Computed values

According to r2SCAN+rVV10, the reaction Mg-O + HF → Mg-F + H-O of one molecule with one Mg-O bond in amorphous MgAl2O4 (at one 2.32 Å bond picked as typical, with the attacked Mg bonded to 6 O, and the leaving O to 2 Al and 2 Mg at angles of 84°, 91° and 134° to the bond, in the product) (remark: a learned potential made the glass; other bonds change too; the molecule falls apart with no barrier) has a distance from the attacked Mg to the leaving O of 3.06 Å, a distance from the attacked Mg to the molecule's F of 2.18 Å, a distance from the molecule's F to the transferred H of 3.19 Å and a distance from the leaving O to the transferred H of 1.00 Å.